r2SCAN+rVV10 predicts that an MFM capacitor at 0 V (ferroelectric: tetragonal P4mm PbZr0.5Ti0.5O3 (001), both electrodes: Pt (001)) (16 cation planes thick, ending in (Zr,Ti)O2 below and PbO above, ordered alloy, fcc Pt strained to fit the film, abrupt single-domain model, polarized toward the top interface, planes counted from the interface that the polarization points away from) (remark: not checked against measurements) has an out-of-plane polar displacement of cations relative to anions in cation layer 13 of 0.35 Å, an out-of-plane polar displacement of cations relative to anions in cation layer 14 of 0.46 Å, an out-of-plane polar displacement of cations relative to anions in cation layer 15 of 0.36 Å and an out-of-plane polar displacement of cations relative to anions in cation layer 16 of 0.53 Å.